{"compound": "aluminium orthovanadate", "space_group": "P63mc", "system": "p-type carriers", "method": "r2SCAN with spin–orbit coupling", "Seebeck coefficient at 900 K (doping 1e+18 per cm³) [μV/K]": 858, "Seebeck coefficient at 900 K (doping 1e+19 per cm³) [μV/K]": 660, "Seebeck coefficient at 900 K (doping 1e+20 per cm³) [μV/K]": 461, "Seebeck coefficient at 900 K (doping 1e+21 per cm³) [μV/K]": 262}
{"compound": "Ti2HfN4", "space_group": "Cmcm", "system": "electrons in the conduction band", "method": "HSE06 with spin–orbit coupling", "Seebeck coefficient at 900 K (doping 1e+18 per cm³) [μV/K]": -12, "Seebeck coefficient at 900 K (doping 1e+19 per cm³) [μV/K]": -15, "Seebeck coefficient at 900 K (doping 1e+20 per cm³) [μV/K]": -43, "Seebeck coefficient at 900 K (doping 1e+21 per cm³) [μV/K]": -51}